Computed values

AlRuGa in Pmmm was studied in r2SCAN, where its density equals 6.577 g/cm³, its mean distance to the nearest neighbour equals 2.532 Å, its lattice constant a equals 2.844 Å, its lattice constant b equals 4.187 Å, its lattice constant c equals 4.193 Å and its mean distance from the Al site to its 10 nearest neighbours equals 2.767 Å. WS2 in R-3m was studied in r²SCAN+rVV10, where its density equals 7.609 g/cm³, its mean distance to the nearest neighbour equals 2.418 Å, its lattice constant a equals 3.202 Å, its lattice constant c equals 18.28 Å and its mean distance from the W site to its 6 nearest neighbours equals 2.418 Å. In the lab, WS2 (phase not stated) shows a density of 7.5 g/cm³ (hexagonal). Ni8LiCu3 in P-3m1 was studied in r2SCAN, where its density equals 8.578 g/cm³, its mean distance to the nearest neighbour equals 2.446 Å, its lattice constant a equals 4.940 Å, its lattice constant c equals 6.110 Å, its mean distance from Cu to its 12 nearest neighbours equals 2.486 Å and its mean distance from Li to its 12 nearest neighbours equals 2.497 Å. Within r2SCAN, ordered Hf0.25Zr0.75O2 in Pm is found to have a density of 7.978 g/cm³, a mean distance to the nearest neighbour of 2.145 Å, a lattice constant a of 5.568 Å, a lattice constant b of 3.342 Å, a lattice constant c of 6.491 Å and a β of the conventional cell of 90.16 °.